Computed values

BEEF-vdW gives CrPd6Zn (space group P4/mmm, No. 123) (uud state) a net magnetic moment μ of 0.1 Bohr magnetons per atom.
PBEsol predicts that Np2Pd2In (space group P4/mbm, No. 127) (remark: not the ground state) has a cell volume per atom of 21 Å3/atom.
r2SCAN gives Cu2In4AsPSe4 (space group C222, No. 21) a cell volume per atom of 25 Å3/atom.
MACE-MPA-0 (machine-learned potential) gives Zr7Cr6 (space group R-3m) (remark: without LO-TO splitting) a maximum zone-center phonon frequency (no LO-TO splitting) of 189 cm^-1.